C4H3OsO4P (Cc); rev-vdW-DF2 (remark: doubtful); m_e* 3.98 m₀
Li3Ag2Cu (Amm2), -2% biaxial strain in the (001) plane; r2SCAN+rVV10; DOS within ~0.2 eV of E_F 0.301 states/eV per atom; energy relative to the unstrained structure 3.603 meV per atom; mean biaxial stress (tension positive) -1.833 GPa
Al₆ScY₂Zn₆ (Fmmm), uniaxial strain ∥ [001]: -1.2%; HSE06; theoretical band gap 0.00 eV
Si₆V₂W (C222), uniaxial strain ∥ [001]: -2%; r²SCAN; first-shell W bond distance (max.) 2.670 Å; average strain perpendicular to the loading direction 0.423 %
Cl₂H₄MnO₂ (C2/m), uniaxial strain ∥ [001]: -1.5%; mBJ (remark: not the ground state); net magnetic moment μ 0.56 μB per atom
O₃PbRu (P2₁/m); HSE06; avg. NN distance at the Pb site (8 neighbors) 2.710 Å
MoWIr6Ge8 (R3), at 16 GPa; r²SCAN; V/N 14.1 Å3/atom
C₂N₂Ti₃W (R-3m); PET-OMAD-S (machine-learned potential) (remark: without LO-TO splitting); highest phonon wavenumber at q = 0 (without LO–TO splitting) 709 cm⁻¹
BaMgAuSi2 (I-4m2); PBEsol; V/N 21.4 Å3/atom
As₃Ga₄Sb (Cmc2₁); PET-OMat-S+D3(BJ) (machine-learned potential); formation energy from the elements -0.22 eV atom⁻¹
FeHf₂In (P4/mmm); WC; net magnetic moment μ 0.16 μB per atom
Cu₂Pd₃Sr (P6/mmm); PBEsol; V/N 17.0 Å3/atom
AuI₄Tl (C2/m); LDA (VWN); theoretical E_g^dir 0.418 eV
Nb8Cu (I4/mmm); r²SCAN; theoretical band gap 0.00 eV
HfPtSnTe₆ (P3m1), at 4.5 GPa; r2SCAN+rVV10; DOS within ~0.2 eV of E_F 0.356 states/eV per atom
hexagonal close-packed molybdenum; HSE06 (remark: doubtful: it includes the strain energy of another functional's geometry); E − E_bcc 564.2 meV per atom
C₄HfNb₂W (R3m); HSE12s; DOS within ~0.2 eV of E_F 0.254 states/eV per atom
CrPt₂ (Cm); PBEsol (remark: doubtful); avg. NN distance at the Pt site (12 neighbors) 2.733 Å
Mo₃Ta₃W₂ (Immm), uniaxial strain ∥ [010]: +1.6%; MACE-MPA-0 (machine-learned potential); V/N 16.7 Å3/atom
copper aluminum diselenide (R3m); PBEsol0 (remark: doubtful: it includes the strain energy of another functional's geometry); ΔE vs. I-42d order 107.4 meV per atom
HfO₇SnSr₃ (I4mm); r²SCAN; formation energy from the elements -3.11 eV atom⁻¹
calcium hexafluoroplumbate (R-3); r²SCAN; m_e* 0.67 m₀
cubic CaSiO3 perovskite (Pm-3m), -2.25% biaxial strain in the (001) plane, other dimensions held; LDA; directional harmonic mean hole mass ⟨1/m_h*⟩⁻¹ 0.843 m₀
GdY3Cu2O8 (Amm2), -1% uniaxial strain along [010]; PBEsol; net magnetic moment μ 0.50 μB per atom